* rhombohedral SrCaO₂ (R3̄m, rhombohedral), holes: r²SCAN + SOC S (900 K, doping 1e+18 cm⁻³) 862 uV/K, S (900 K, doping 1e+19 cm⁻³) 664 uV/K, S (900 K, doping 1e+20 cm⁻³) 466 uV/K, S (900 K, doping 1e+21 cm⁻³) 275 uV/K
* Te-I, electron carriers: r²SCAN + SOC (remark: The undoped crystal's own electrons and holes change the coefficient by 10 μV/K or more up to 10¹⁹ per cm³ at 600 K and up to 10²⁰ at 900 K, and the second set's often at heavier doping and lower temperature too. Those values, of which some even have their sign reversed, hang on the gap, and on giving electrons and holes the same relaxation time. r2SCAN usually makes a gap too narrow. HSE06 gives these bands a gap of 0.37 eV) S (900 K, doping 1e+18 cm⁻³) 48 uV/K, S (900 K, doping 1e+19 cm⁻³) -61 uV/K, S (900 K, doping 1e+20 cm⁻³) -271 uV/K, S (900 K, doping 1e+21 cm⁻³) -174 uV/K
* monoclinic IrSiS (P2₁/c, monoclinic), electron carriers: HSE06 + SOC S (900 K, doping 1e+18 cm⁻³) -752 uV/K, S (900 K, doping 1e+19 cm⁻³) -553 uV/K, S (900 K, doping 1e+20 cm⁻³) -355 uV/K, S (900 K, doping 1e+21 cm⁻³) -162 uV/K
* triclinic AgBi₃O₂(PO₄)₂ (P1, triclinic), electron carriers: HSE06 + SOC S (900 K, doping 1e+18 cm⁻³) -728 uV/K, S (900 K, doping 1e+19 cm⁻³) -529 uV/K, S (900 K, doping 1e+20 cm⁻³) -332 uV/K, S (900 K, doping 1e+21 cm⁻³) -138 uV/K
* monoclinic CaB₂S₃O₁₃ (P2₁/m, monoclinic), electron carriers: r²SCAN + SOC S (900 K, doping 1e+18 cm⁻³) -590 uV/K, S (900 K, doping 1e+19 cm⁻³) -393 uV/K, S (900 K, doping 1e+20 cm⁻³) -206 uV/K, S (900 K, doping 1e+21 cm⁻³) -82 uV/K
* Ca2Ti7O16 (R-3), holes: HSE06 + SOC S (900 K, doping 1e+18 cm⁻³) 812 uV/K, S (900 K, doping 1e+19 cm⁻³) 614 uV/K, S (900 K, doping 1e+20 cm⁻³) 416 uV/K, S (900 K, doping 1e+21 cm⁻³) 222 uV/K
* CuC2N3 (Cmcm), electrons: HSE06 + SOC S (900 K, doping 1e+18 cm⁻³) -608 uV/K, S (900 K, doping 1e+19 cm⁻³) -411 uV/K, S (900 K, doping 1e+20 cm⁻³) -221 uV/K, S (900 K, doping 1e+21 cm⁻³) -80 uV/K
* tetragonal Na₅Y₄Si₄O₁₆F (I4̄, tetragonal), electron carriers: r²SCAN + SOC S (900 K, doping 1e+18 cm⁻³) -556 uV/K, S (900 K, doping 1e+19 cm⁻³) -358 uV/K, S (900 K, doping 1e+20 cm⁻³) -173 uV/K